First-principles data

the aqueous cleavage of the Si-Si bond of Si(OH)3-SiH3 (a cluster model of silicon) by water, 2 further explicit waters, in pure water, associative path | r2SCAN-D4/SMD//B3LYP-D4 (remark: this method missed its lab check; a structure keeps a stray imaginary mode) | Gibbs energy at 25 °C of the third reaction intermediate (bond broken, new group bonded to the center) minus that of the separated reactants: 72.8 kJ/mol
the aqueous cleavage of the Si-N bond of Si(NH2)2F-NHSiH3 (a cluster model of silicon nitride) by F⁻, 6 further explicit waters, etchant at 1 mol/L, associative path | r2SCAN-D4/SMD//B3LYP-D4 (remark: this method missed its lab check) | Int3 adduct free energy vs. free reactants (25 °C): -32.4 kJ/mol | free energy of TS4 (2 hydrogen transfers) relative to the isolated reactants at 25 °C: 15.9 kJ/mol | ΔG(INT4) vs. separated reactants (adduct, 25 °C): -14.5 kJ/mol | Gibbs energy of the fifth transition state relative to the separated reactants (Si-F forms and H transfer, 25 °C): 24.3 kJ/mol | relative Gibbs energy of intermediate 5 (adduct, 25 °C, separated reactants = 0): -17.2 kJ/mol | Gibbs free energy of intermediate 6 (adduct) relative to the separated reactants at 25 °C: -14.5 kJ/mol